Relaxed structures from a DFT study of a Ga vacancy near the interface of SiO2 on GaN(1-100)

They can include metastable forms and reference structures, such as a clean host or a free molecule. Learned potentials proposed many of the starting structures, and made any amorphous part.

A periodic cell (Ga79H4N80O70Si35, charge +3), relaxed in r2SCAN:
268
Lattice="12.7344 0 0 0 10.3688 0 -0.7418 0.9081 25.2844" pbc="T T T"
N 10.901 4.679 0.399
Ga 10.922 2.726 0.54
Ga 1.469 2.797 0.593
N 1.409 4.742 0.647
N 4.578 4.833 0.64
Ga 10.943 7.922 0.616
Ga 1.424 8.028 0.576
N 10.869 9.871 0.635
N 1.486 10.02 0.586
N 7.724 4.589 0.701
Ga 7.733 8.004 0.676
Ga 4.61 2.886 0.802
Ga 4.561 8.053 0.804
N 4.637 10.007 0.83
Ga 7.718 2.688 0.912
N 7.713 9.976 0.904
Ga 12.541 0.199 1.435
Ga 12.478 5.432 1.393
N 12.536 2.161 1.518
Ga 9.351 5.36 1.485
Ga 6.177 5.424 1.643
Ga 2.981 5.483 1.591
N 9.354 7.291 1.614
N 12.558 7.36 1.574
Ga 9.366 0.168 1.694
Ga 2.999 0.272 1.679
N 2.985 2.231 1.686
N 2.926 7.418 1.686
N 6.174 7.365 1.695
Ga 6.159 0.251 1.835
N 9.46 2.123 1.751
N 6.134 2.195 1.853
Ga 0.07 2.921 3.199
N 12.514 4.778 3.34
N 12.543 9.943 3.347
Ga 9.136 2.91 3.397
N 2.967 4.807 3.445
N 9.347 4.775 3.429
Ga 12.557 7.911 3.406
Ga 3.006 2.859 3.503
N 6.16 4.799 3.506
Ga 9.337 7.871 3.452
Ga 2.955 8.03 3.503
Ga 6.154 8 3.526
N 9.341 9.882 3.506
N 2.965 9.991 3.502
Ga 6.125 2.858 3.619
N 6.156 9.951 3.62
Ga 1.358 0.225 4.379
N 1.322 2.192 4.382
Ga 10.954 5.286 4.404
Ga 7.74 5.446 4.428
Ga 1.382 5.454 4.372
Ga 4.549 5.455 4.419
N 10.964 7.279 4.42
N 1.365 7.392 4.429
N 4.542 7.398 4.435
N 7.761 7.375 4.44
Ga 10.976 10.177 4.352
Ga 4.542 0.243 4.471
Ga 7.77 0.196 4.467
N 4.537 2.201 4.478
N 7.802 2.166 4.473
Ga 1.265 2.882 6.208
N 1.341 4.81 6.202
N 7.768 4.801 6.248
N 10.948 9.936 6.2
N 1.317 10.019 6.225
Ga 4.541 2.86 6.299
Ga 7.841 2.874 6.279
N 10.927 4.485 6.307
N 4.552 4.809 6.251
Ga 10.955 7.94 6.279
Ga 1.352 8.033 6.28
Ga 4.543 8.04 6.286
Ga 7.77 8.021 6.292
N 4.539 9.997 6.286
N 7.8 10.001 6.294
N 10.917 2.865 6.38
Ga 9.417 0.291 7.149
N 2.867 2.225 7.125
N 6.22 2.222 7.15
N 9.658 2.358 7.122
N 12.185 2.364 7.088
Ga 2.928 0.265 7.181
Ga 6.157 0.26 7.181
Ga 12.465 0.29 7.151
Ga 9.34 5.375 7.227
Ga 12.521 5.38 7.219
Ga 2.948 5.458 7.165
Ga 6.153 5.452 7.182
N -0.213 7.343 7.215
N 9.374 7.333 7.17
N 2.939 7.413 7.201
N 6.152 7.404 7.17
Ga 2.932 2.867 8.976
Ga 6.169 2.871 9.004
Ga 12.434 2.893 9.04
N -0.235 4.826 9.042
N 2.938 4.821 8.977
N 6.168 4.82 9
Ga 6.134 8.043 9.032
Ga 9.37 8.044 9.013
N -0.23 10.014 8.96
N 2.939 9.998 8.99
N 6.143 9.992 8.984
N 9.365 10.022 8.957
Ga 9.392 2.893 9.089
N 9.351 4.82 9.051
Ga -0.187 8.044 9.086
Ga 2.947 8.053 9.082
N 1.322 2.203 9.82
N 4.553 2.211 9.836
N 7.763 2.236 9.914
Ga 4.549 5.465 9.897
N 7.764 7.394 9.863
Ga 1.362 10.605 9.948
Ga 4.541 10.617 9.919
Ga 7.738 10.647 9.882
N 10.922 2.219 10.008
Ga 7.75 5.444 9.979
Ga 1.37 5.492 9.95
Ga 10.923 5.466 10.019
N 4.542 7.414 9.98
N 10.946 7.414 9.97
Ga 10.938 10.633 9.952
N 1.387 7.435 10.083
Ga 1.357 2.891 11.643
Ga 4.543 2.866 11.664
N 4.553 4.821 11.682
N 1.352 4.852 11.735
Ga 7.769 8.06 11.67
N 4.522 9.977 11.723
N 7.725 10.005 11.668
N 10.94 9.977 11.745
Ga 7.711 2.859 11.826
N 7.778 4.798 11.807
N 10.901 4.825 11.838
Ga 10.954 8.031 11.821
N 1.366 9.957 11.757
Ga 10.933 2.881 11.858
Ga 4.563 8.043 11.871
Ga 1.407 8.041 12.062
N 2.937 2.24 12.497
N -0.164 2.169 12.628
N 6.242 7.351 12.61
Ga 9.315 10.608 12.626
N 6.087 2.156 12.694
N 9.319 2.171 12.671
Ga 2.978 5.431 12.679
Ga 6.134 5.397 12.677
N 9.312 7.442 12.666
Ga -0.209 10.574 12.727
Ga 2.952 10.633 12.725
Ga 6.127 10.564 12.671
Ga -0.215 5.394 12.798
Ga 9.328 5.464 12.849
N -0.248 7.344 12.929
N 3.085 7.386 13.113
H 9.317 2.446 13.657
Si 2.895 2.866 14.162
O 5.99 4.41 14.186
O 2.892 4.452 14.163
O 6.083 9.551 14.182
O 9.143 9.793 14.209
H 2.872 10.274 14.194
Si 0.041 2.772 14.276
Si 5.763 2.837 14.325
O -0.179 4.354 14.281
Si 6.36 7.978 14.27
Si 9.205 8.198 14.286
O -0.226 9.632 14.286
O 9.46 5.012 14.596
Si 12.146 8.095 14.552
O 1.516 2.293 14.78
O 4.278 2.334 14.787
O 5.196 7.076 14.935
Si 3.621 7.49 14.921
O 7.815 7.605 14.9
O 10.597 7.769 14.955
O 11.643 1.927 15.053
O 6.689 2.13 15.403
O 3.688 8.931 15.696
O 0.162 7.392 15.78
O 2.84 6.451 15.868
Si 9.351 4.693 16.176
O 7.894 4.106 16.516
Si 11.368 2.285 16.609
O 10.381 3.531 16.617
Si 7.276 2.662 16.815
O 8.256 1.437 17.117
O 9.603 5.881 17.234
O 0.047 2.713 17.251
Si 3.891 9.18 17.309
O 10.788 1.019 17.42
Si 0.089 7.598 17.407
Si 2.776 6.423 17.508
O 0.387 9.179 17.593
O 2.788 10.309 17.672
O 1.235 6.597 17.964
O 3.618 7.724 17.984
O 5.286 9.639 18.016
O 6.294 2.895 18.056
Si 9.359 1.035 18.185
O 3.416 5.107 18.188
O 11.465 7.298 18.207
Si 1.427 10.008 18.497
Si 10.109 6.525 18.621
Si 0.423 2.52 18.811
O 9.049 9.972 18.784
O 0.811 0.987 19.09
O 1.608 3.507 19.153
O 8.921 7.467 19.171
O 9.377 2.178 19.339
O 4.118 2.76 19.323
Si 3.098 4.002 19.341
Si 5.703 2.531 19.503
Si 5.628 9.833 19.617
O 11.906 2.937 19.727
O 1.808 9.024 19.701
Si 8.55 8.874 19.839
O 6.02 1.007 19.891
O 10.427 5.554 19.911
O 6.942 8.974 20.062
Si 10.578 2.361 20.409
O 4.316 9.503 20.538
O 6.32 3.437 20.716
O 3.2 4.597 20.838
Si 2.909 8.735 20.818
O 3.248 7.172 20.863
O 10.92 0.891 20.971
O 8.155 5.307 21.171
O 9.424 9.078 21.218
Si 9.754 5.034 21.289
O 5.489 5.875 21.254
O 10.067 3.455 21.486
Si 6.666 4.787 21.517
Si 3.88 5.87 21.506
O 12.064 8.933 21.772
Si 10.728 9.875 21.766
O 2.086 9.079 22.17
O 10.345 5.728 22.686
Si 0.596 9.226 22.768
O 3.487 5.798 23.104
O 0.336 10.818 23.108
O 6.673 4.661 23.165
O 10.562 10.373 23.31
O 2.662 0.887 23.837
O 8.238 11.002 23.819
O 5.458 11.074 23.894
Si 9.879 6.447 24.048
O 8.27 6.601 23.968
Si 9.774 1.003 24.245
Si 1.12 1.257 24.217
Si 6.893 5.839 24.226
O 5.637 6.829 24.18
O 0.542 8.377 24.157
O 0.799 2.823 24.318
O 10.121 2.568 24.358
Si 4.038 6.624 24.352
O 10.466 7.887 24.369
Si 6.896 1.151 24.529
Si 4.058 1.298 24.493
O 3.466 8.098 24.538
H 7.069 8.729 24.456
O 4.127 2.893 24.566
O 7.061 2.724 24.664
H 0.709 6.015 24.971

A periodic cell (Ga79H4N80O70Si35, charge +3), relaxed in r2SCAN:
268
Lattice="12.7344 0 0 0 10.3688 0 -0.7418 0.9081 25.2844" pbc="T T T"
N 10.873 4.71 0.425
Ga 10.882 2.749 0.619
N 4.546 4.855 0.622
Ga 10.915 7.954 0.63
Ga 1.372 8.059 0.596
N 1.431 10.046 0.625
Ga 1.358 2.806 0.715
N 7.691 4.617 0.696
N 1.364 4.755 0.676
Ga 7.722 8.039 0.675
N 10.839 9.903 0.663
Ga 4.575 2.907 0.771
Ga 4.537 8.075 0.779
N 4.606 10.028 0.828
N 7.692 10.005 0.92
Ga 7.724 2.718 0.972
Ga 12.447 5.447 1.436
Ga 12.491 0.25 1.5
Ga 9.306 5.39 1.502
Ga 6.149 5.446 1.619
Ga 2.949 5.501 1.562
N 9.327 7.336 1.626
N 12.525 7.394 1.602
Ga 9.341 0.222 1.729
Ga 2.97 0.284 1.675
N 2.959 2.237 1.676
N 12.463 2.2 1.672
N 2.904 7.436 1.67
N 6.145 7.387 1.676
Ga 6.131 0.282 1.825
N 6.081 2.22 1.826
N 9.411 2.168 1.798
N 2.943 4.82 3.432
N 9.291 4.803 3.397
N 12.479 4.799 3.355
Ga 12.493 8.015 3.42
N 12.481 10.007 3.421
Ga 2.976 2.872 3.453
Ga 12.469 2.87 3.489
N 6.12 4.825 3.482
Ga 2.937 8.039 3.48
Ga 6.139 8.019 3.498
Ga 9.336 7.985 3.451
N 2.95 9.996 3.506
Ga 6.107 2.879 3.578
Ga 9.298 2.875 3.559
N 6.133 9.964 3.611
N 9.365 9.963 3.561
Ga 10.891 5.365 4.297
Ga 1.327 5.461 4.287
Ga 1.34 0.229 4.357
Ga 7.749 0.241 4.439
Ga 4.531 0.259 4.448
Ga 10.943 0.272 4.436
N 1.322 2.192 4.396
N 7.715 2.196 4.427
Ga 4.527 5.464 4.385
Ga 7.725 5.468 4.36
N 10.934 7.316 4.399
N 1.337 7.396 4.402
N 4.523 7.404 4.424
N 7.747 7.405 4.416
N 4.504 2.218 4.465
N 10.839 2.355 4.73
Ga 1.657 2.945 6.06
Ga 7.782 2.879 6.198
N 10.84 2.875 6.165
N 10.851 4.479 6.155
N 1.357 4.796 6.186
N 4.547 4.804 6.237
N 7.727 4.811 6.204
Ga 1.387 7.938 6.236
Ga 10.927 7.935 6.212
Ga 7.762 8.027 6.248
N 10.969 9.928 6.231
N 1.393 9.958 6.218
Ga 4.621 2.857 6.266
Ga 4.559 8.035 6.253
N 4.561 9.987 6.274
N 7.803 10.001 6.281
N 9.58 2.348 6.945
Ga 9.418 0.286 7.118
Ga 12.47 5.302 7.125
Ga 9.308 5.366 7.14
Ga 6.153 5.456 7.15
N 9.368 7.323 7.143
N 2.968 2.188 7.163
N 6.223 2.206 7.155
Ga 2.976 5.456 7.163
N 12.513 7.301 7.192
N 2.961 7.393 7.206
N 6.154 7.403 7.162
Ga -0.185 10.205 7.177
Ga 2.979 10.591 7.18
Ga 6.177 10.614 7.163
N 9.382 10.003 8.94
Ga 2.998 2.852 8.988
Ga 6.197 2.857 8.985
Ga 9.412 2.872 8.959
N -0.226 4.786 8.993
N 2.962 4.795 8.972
N 6.179 4.806 8.98
N 9.362 4.793 8.981
Ga 6.151 8.028 9.01
Ga 9.373 8.02 8.969
N -0.188 9.937 9.017
N 2.971 9.973 8.998
N 6.162 9.976 8.977
Ga -0.172 7.933 9.091
Ga 2.974 8.027 9.074
Ga -0.214 2.935 9.312
N 1.391 2.155 9.848
N 7.781 7.372 9.846
N 4.594 2.189 9.852
N 7.812 2.219 9.87
N 10.937 2.178 9.935
Ga 4.579 5.449 9.891
Ga 7.768 5.42 9.939
Ga 1.411 5.466 9.933
Ga 4.578 10.595 9.922
Ga 7.759 10.629 9.862
Ga 10.943 10.578 9.932
Ga 10.895 5.435 9.983
N 4.562 7.394 9.978
N 10.945 7.373 9.958
Ga 1.412 10.546 9.972
N 1.413 7.396 10.084
Ga 7.787 8.037 11.649
Ga 4.58 2.847 11.669
Ga 1.41 2.864 11.695
N 1.367 4.817 11.717
N 4.57 4.801 11.676
N 10.96 9.949 11.731
N 4.547 9.955 11.726
N 7.744 9.984 11.651
Ga 7.737 2.838 11.785
N 7.8 4.776 11.775
N 10.912 4.789 11.805
Ga 10.967 7.999 11.81
N 1.398 9.924 11.776
Ga 10.937 2.852 11.857
Ga 4.585 8.021 11.865
Ga 1.43 8.007 12.076
N 2.98 2.208 12.514
N -0.15 2.137 12.612
N 9.335 2.138 12.645
N 6.265 7.331 12.599
Ga 9.33 10.573 12.61
N 6.122 2.138 12.684
Ga 3.004 5.414 12.675
Ga 6.161 5.381 12.657
N 9.326 7.418 12.652
Ga -0.192 10.536 12.724
Ga 6.156 10.544 12.667
Ga 2.989 10.599 12.744
Ga -0.204 5.364 12.777
Ga 9.334 5.442 12.838
N -0.235 7.31 12.917
N 3.103 7.364 13.108
H 9.331 2.415 13.632
Si 2.923 2.846 14.177
O 2.889 4.431 14.155
O 6.012 4.4 14.166
O 6.109 9.53 14.175
O 9.166 9.767 14.196
H 2.904 10.255 14.215
Si 0.051 2.739 14.275
Si 5.8 2.827 14.317
O -0.178 4.32 14.255
Si 6.379 7.957 14.263
Si 9.221 8.171 14.277
O -0.208 9.593 14.276
O 9.45 5.006 14.585
Si 12.161 8.058 14.55
O 1.532 2.268 14.77
O 4.313 2.331 14.793
O 5.215 7.053 14.922
Si 3.642 7.473 14.93
O 7.833 7.583 14.891
O 10.611 7.736 14.943
O 11.659 1.887 15.044
O 6.732 2.126 15.386
O 3.715 8.913 15.694
O 0.176 7.351 15.772
O 2.857 6.431 15.863
Si 9.349 4.685 16.174
O 7.891 4.11 16.523
Si 11.358 2.257 16.6
O 10.373 3.502 16.562
Si 7.275 2.661 16.821
O 8.244 1.435 17.139
O 0.027 2.7 17.247
O 9.623 5.86 17.24
Si 3.903 9.168 17.315
O 10.77 0.996 17.407
Si 0.104 7.575 17.403
Si 2.793 6.404 17.508
O 0.406 9.156 17.561
O 2.792 10.295 17.656
O 6.256 2.893 18.03
O 1.25 6.574 17.957
O 3.634 7.706 17.976
O 5.294 9.634 18.018
Si 9.355 1.047 18.205
O 3.435 5.085 18.172
O 11.476 7.286 18.194
Si 1.43 9.989 18.484
Si 10.116 6.528 18.628
Si 0.421 2.504 18.808
O 9.034 10.002 18.83
O 0.799 0.964 19.067
O 1.627 3.476 19.105
O 8.932 7.491 19.148
O 9.402 2.228 19.314
Si 3.1 4 19.343
O 4.13 2.768 19.373
Si 5.718 2.538 19.507
Si 5.631 9.84 19.623
O 11.929 2.93 19.747
O 1.815 9.004 19.681
O 6.048 1.01 19.874
O 10.434 5.579 19.927
Si 8.545 8.876 19.861
O 6.932 8.962 20.069
Si 10.578 2.385 20.421
O 4.303 9.544 20.53
O 6.367 3.443 20.696
O 3.144 4.641 20.818
Si 2.899 8.769 20.833
O 3.261 7.216 20.902
O 10.87 0.903 20.971
O 8.155 5.339 21.162
O 5.469 5.854 21.223
O 9.409 9.071 21.242
Si 9.753 5.065 21.311
O 10.068 3.482 21.488
Si 6.672 4.801 21.511
Si 3.866 5.882 21.508
O 12.045 8.978 21.789
Si 10.696 9.899 21.798
O 2.058 9.158 22.155
O 10.336 5.754 22.706
Si 0.574 9.288 22.786
O 6.671 4.678 23.149
O 3.474 5.795 23.098
O 0.291 10.874 23.129
O 10.52 10.415 23.328
O 8.21 11.066 23.838
O 2.598 0.924 23.871
O 5.426 11.105 23.906
O 8.254 6.613 23.968
Si 9.863 6.466 24.077
Si 6.877 5.849 24.227
O 5.618 6.836 24.154
O 0.538 8.431 24.164
Si 9.747 1.05 24.282
Si 1.056 1.304 24.264
Si 4.02 6.639 24.339
O 10.105 2.612 24.406
O 0.711 2.86 24.408
O 10.444 7.915 24.381
Si 4.016 1.326 24.491
O 4.072 2.921 24.531
O 3.451 8.116 24.512
H 7.043 8.753 24.455
Si 6.862 1.201 24.55
O 6.989 2.771 24.698
H 0.655 5.976 24.984

A periodic cell (Ga79H4N80O70Si35, charge +2, net moment 1 μB), relaxed in r2SCAN:
268
Lattice="12.7344 0 0 0 10.3688 0 -0.7418 0.9081 25.2844" pbc="T T T"
N 10.935 4.709 0.429
Ga 10.958 2.749 0.634
N 4.619 4.851 0.642
Ga 10.971 7.942 0.639
Ga 1.437 8.056 0.59
N 1.509 10.047 0.604
Ga 1.462 2.81 0.684
N 7.761 4.607 0.731
N 1.438 4.759 0.667
Ga 7.782 8.025 0.687
N 10.899 9.897 0.661
Ga 4.667 2.903 0.81
Ga 4.597 8.07 0.791
N 4.678 10.025 0.829
N 7.76 9.995 0.932
Ga 7.824 2.715 1.044
Ga 12.521 5.44 1.447
Ga 12.566 0.248 1.48
Ga 9.384 5.369 1.546
N 12.564 2.197 1.615
Ga 3.013 5.498 1.58
N 9.382 7.318 1.637
N 12.589 7.389 1.585
Ga 9.407 0.222 1.741
Ga 3.038 0.29 1.677
N 3.049 2.241 1.671
Ga 6.215 5.439 1.651
N 2.962 7.436 1.667
N 6.204 7.381 1.69
Ga 6.198 0.269 1.843
N 6.181 2.208 1.879
N 9.515 2.167 1.873
N 12.542 4.798 3.346
Ga -0.097 2.862 3.418
N 3.009 4.826 3.43
N 9.392 4.78 3.447
Ga 12.568 8.014 3.407
N 12.556 9.998 3.386
Ga 3.052 2.875 3.47
N 6.192 4.809 3.511
Ga 2.98 8.034 3.486
Ga 6.186 8.005 3.518
Ga 9.379 7.973 3.461
N 3.005 9.99 3.493
Ga 6.197 2.869 3.637
N 6.184 9.956 3.626
N 9.391 9.953 3.56
Ga 9.454 2.857 3.666
Ga 1.401 0.258 4.348
N 1.452 2.208 4.338
Ga 10.989 5.432 4.35
Ga 1.391 5.455 4.322
Ga 7.803 5.428 4.395
Ga 4.578 5.457 4.401
N 1.387 7.401 4.405
N 4.569 7.398 4.426
N 7.793 7.371 4.428
N 10.991 7.393 4.377
Ga 11.009 10.518 4.411
Ga 7.793 0.226 4.463
Ga 4.569 0.253 4.456
N 4.587 2.209 4.472
N 7.852 2.185 4.541
N 11.146 2.253 4.744
N 11.158 2.557 6.099
Ga 1.386 2.872 6.124
N 1.369 4.803 6.175
N 4.558 4.801 6.242
N 10.958 4.875 6.179
Ga 10.956 7.939 6.232
Ga 1.381 8.024 6.238
N 10.916 9.935 6.239
N 1.353 9.997 6.198
Ga 4.522 2.856 6.274
Ga 7.691 2.858 6.316
N 7.761 4.778 6.253
Ga 4.542 8.024 6.263
Ga 7.743 7.976 6.264
N 4.53 9.976 6.275
N 7.729 9.958 6.286
N 12.31 2.256 6.832
N 2.898 2.203 7.131
Ga 2.949 5.447 7.138
Ga 9.384 5.386 7.138
Ga 12.515 5.434 7.117
Ga 12.501 10.54 7.119
N 6.127 2.189 7.196
Ga 6.148 5.433 7.174
N -0.185 7.398 7.199
N 2.949 7.396 7.196
N 6.138 7.379 7.176
N 9.354 7.367 7.166
Ga 9.327 10.426 7.174
Ga 2.933 10.615 7.164
Ga 6.115 10.6 7.184
Ga 12.392 2.866 8.881
N -0.258 4.794 8.95
Ga 6.097 2.849 9.023
Ga 2.903 2.85 8.957
N 2.923 4.801 8.961
N 6.135 4.793 9.003
N 9.314 4.779 8.99
Ga 6.109 8.012 9.023
Ga 9.341 7.982 9.006
N -0.249 9.995 8.956
N 2.917 9.976 8.983
N 6.105 9.962 8.993
N 9.309 9.972 9.005
Ga 9.239 2.871 9.116
Ga -0.198 8.021 9.052
Ga 2.929 8.029 9.06
N 1.258 2.188 9.758
N 4.498 2.183 9.861
N 10.86 2.194 9.862
Ga 4.517 5.445 9.89
Ga 10.909 5.418 9.943
Ga 1.336 5.458 9.892
N 7.735 7.356 9.869
N 10.934 7.371 9.943
Ga 1.339 10.591 9.922
Ga 4.504 10.591 9.923
Ga 7.679 10.614 9.901
Ga 10.911 10.603 9.911
N 7.668 2.201 9.975
Ga 7.719 5.41 9.959
N 4.517 7.392 9.982
N 1.367 7.404 10.065
Ga 1.305 2.87 11.584
Ga 4.498 2.844 11.672
N 1.314 4.829 11.688
N 4.52 4.798 11.682
Ga 7.74 8.029 11.666
N 1.337 9.935 11.734
N 4.49 9.954 11.731
N 7.683 9.974 11.684
N 10.908 9.953 11.709
Ga 10.895 2.857 11.764
N 7.747 4.774 11.808
N 10.867 4.795 11.775
Ga 10.929 8.001 11.784
Ga 7.655 2.839 11.868
Ga 4.535 8.02 11.862
Ga 1.38 8.014 12.024
N 2.875 2.219 12.471
N -0.224 2.143 12.569
N 9.302 2.144 12.629
N 6.215 7.329 12.612
Ga 9.289 10.577 12.603
N 6.037 2.131 12.727
Ga -0.25 5.372 12.741
Ga 2.934 5.411 12.651
Ga 6.098 5.377 12.676
N 9.294 7.419 12.65
Ga -0.242 10.543 12.689
Ga 6.088 10.539 12.684
Ga 2.909 10.611 12.714
Ga 9.311 5.441 12.824
N -0.276 7.321 12.9
N 3.058 7.363 13.102
H 9.367 2.42 13.614
Si 2.818 2.848 14.13
O 2.806 4.434 14.136
Si -0.03 2.752 14.22
O -0.237 4.334 14.225
O 5.937 4.391 14.189
O 6.062 9.528 14.197
O 9.134 9.769 14.193
H 2.825 10.264 14.186
Si 5.692 2.821 14.349
Si 6.34 7.956 14.269
Si 9.191 8.173 14.271
O -0.259 9.612 14.255
Si 12.127 8.072 14.525
O 9.486 5.027 14.58
O 1.437 2.264 14.733
O 4.194 2.328 14.777
O 5.176 7.057 14.936
Si 3.598 7.47 14.907
O 7.801 7.585 14.888
O 10.582 7.747 14.944
O 11.579 1.926 15.024
O 6.579 2.122 15.463
O 3.662 8.91 15.683
O 0.158 7.379 15.75
O 2.827 6.423 15.852
Si 9.356 4.701 16.16
O 7.895 4.094 16.433
Si 11.354 2.283 16.593
O 10.403 3.559 16.62
Si 7.252 2.684 16.822
O 8.233 1.46 17.12
O 0.05 2.667 17.224
O 9.555 5.875 17.248
Si 3.885 9.159 17.297
O 10.758 1.025 17.401
Si 0.086 7.576 17.38
Si 2.771 6.4 17.492
O 0.393 9.152 17.576
O 2.786 10.29 17.667
O 1.226 6.569 17.939
O 3.615 7.7 17.965
O 5.287 9.615 17.994
O 6.326 2.983 18.092
Si 9.341 1.065 18.191
O 3.415 5.087 18.168
O 11.456 7.275 18.165
Si 1.426 9.976 18.495
Si 10.098 6.529 18.623
Si 0.429 2.488 18.789
O 9.025 10.01 18.803
O 0.793 0.95 19.082
O 1.642 3.446 19.112
O 8.936 7.502 19.17
O 9.386 2.224 19.324
Si 3.103 4.005 19.347
O 4.159 2.795 19.38
Si 5.745 2.555 19.529
Si 5.635 9.841 19.593
O 11.922 2.941 19.699
O 1.821 8.985 19.686
O 6.058 1.012 19.826
O 10.431 5.581 19.921
Si 8.553 8.899 19.858
O 6.938 8.975 20.06
Si 10.589 2.389 20.402
O 4.311 9.557 20.507
O 6.385 3.403 20.763
O 3.139 4.654 20.821
Si 2.923 8.763 20.826
O 10.91 0.913 20.949
O 3.315 7.218 20.907
O 8.173 5.319 21.186
O 5.493 5.82 21.241
O 9.43 9.108 21.23
Si 9.776 5.064 21.317
O 10.101 3.482 21.483
Si 3.89 5.875 21.522
Si 6.696 4.774 21.553
O 12.079 8.992 21.78
Si 10.731 9.916 21.787
O 2.094 9.148 22.154
O 10.375 5.753 22.703
Si 0.61 9.291 22.781
O 3.513 5.795 23.115
O 0.363 10.882 23.118
O 6.7 4.649 23.187
O 10.581 10.438 23.317
O 8.269 11.065 23.839
O 2.688 0.936 23.855
O 5.509 11.128 23.91
O 8.3 6.582 23.969
Si 9.908 6.459 24.087
O 5.677 6.815 24.17
O 0.571 8.432 24.154
Si 9.804 1.052 24.29
Si 1.142 1.305 24.251
Si 6.93 5.821 24.262
O 10.151 2.616 24.417
O 0.812 2.865 24.376
Si 4.08 6.628 24.36
O 10.467 7.92 24.371
Si 4.096 1.333 24.503
O 3.518 8.11 24.519
H 7.093 8.743 24.465
Si 6.938 1.209 24.575
O 4.175 2.927 24.562
O 7.107 2.773 24.762
H 0.73 5.997 24.98
